DFT results

## NbSe2I2 (C2/m, #12)
r2SCAN+D3(BJ) results
average volume per atom: 30.3 Å3/atom

## Pb2CdSnSe4 (P2/m, #10)
r2SCAN meta-GGA results
average volume per atom: 27.2 Å3/atom

## SrMgS2 (P4/mmm, #123)
r2SCAN meta-GGA results
average volume per atom: 23.3 Å3/atom

## BaSrTa2O6 (P4/mmm, #123)
GGA-PBEsol results
average volume per atom: 13.2 Å3/atom